Computed values

r2SCAN gives the (111) surface of Sr3CaCu4O8 (Pmmm) (ending in half a plane of SrO over CuO, SrO, CuO and CaO, from the bulk band edges) an electron affinity of 4.3 eV.
HSE06 predicts that the (010) surface of Ge5Te4S (Imm2) (ending in GeS over Ge, from the bulk band edges) has an electron affinity of 3.7 eV.
HSE06 gives the (0001) surface of boron nitride (BN) (P6₃/mmc, #194) (BN-terminated, with BN beneath, from the bulk band edges) an electron affinity of 1.4 eV. As measured, BN (cubic, F-43m) has an electron affinity of -0.3 eV.
HSE06 predicts that the (100) surface of Na2Te2O5 (C2/c) (ending in O over NaO, from the bulk band edges) has an electron affinity of 2.1 eV.
r²SCAN+U predicts that CuMnVO₄(100) surface (Cmcm, #63) (terminated by half a plane of O, with CuMnVO₂, 2 O and CuMnVO₂ beneath, from the bulk band edges) has an electron affinity of 4.1 eV.
r²SCAN+rVV10 gives the (100) surface of BaCaMnTe3 (Cmcm) (ending in BaCaMnTe3 over BaCaMnTe3, from the bulk band edges) an electron affinity of 3.2 eV.
r2SCAN gives gadolinium aluminate perovskite(100) surface (terminated by 2 O, with Gd, Al₂O₂, Gd, 2 O, 2 O, Gd and Al₂O beneath, from the bulk band edges) an electron affinity of 2.2 eV.
HSE06 gives cubic rubidium selenide(110) surface (terminated by half a plane of Rb₂Se, with Rb₂Se beneath, from the bulk band edges) an electron affinity of 1.4 eV.